First-principles data

At the PBEsol on HSE06 geometries level, Y on Hf's site next to interstitial Cu in monoclinic HfO2 in P21/c (charge -1, spin 1/2, about C1 symmetry, nucleus: Hf with 7 O at 2.02 to 2.32 Å and 1 Cu at 2.57 Å, 2.57 Å from the atom with the most spin) (remark: this charge is never the stable one) shows a spin density integrated over the atom's Voronoi cell of 0.126 electrons. At the DD-PBE0 on HSE06 geometries level, a Mo_Si center in beta-silicon carbide (3C polytype, charge 0, spin 1, about Td symmetry, nucleus: Si with 4 C at 1.89 Å, 4.36 Å from the atom with the most spin, mean of 6 alike) shows a spin density integrated over the atom's Voronoi cell of 0.001 electrons.